| Compound | Case | Functional | Remark | Oxygen-17 isotropic hyperfine coupling (HFC) [MHz] | Smallest-magnitude principal component of the oxygen-17 hyperfine interaction [MHz] | Principal ¹⁷O hyperfine coupling constant of intermediate magnitude [MHz] | Largest-magnitude principal value of the ¹⁷O hyperfine tensor [MHz] |
|---|---|---|---|---|---|---|---|
| InGaZnO4 in the amorphous state | O atom (neighbours Ga at 1.85 Å (which has 4 O), Zn at 2.07 Å (4 O), In at 2.12 Å (4 O), Zn at 2.38 Å (5 O); 2.14 Å from the defect) at an O vacancy (charge +1; the missing O was bonded to 2 In, 1 Ga and 1 Zn; nearest metals In at 2.1 Å, In at 2.2 Å, Ga at 2.4 Å, Zn at 2.5 Å and In at 3.2 Å) | DFT (r2SCAN) | not checked against measurements; a learned potential made the glass; this form is never the stable one in HSE06 | -63.8 | -51.1 | -51.3 | -88.9 |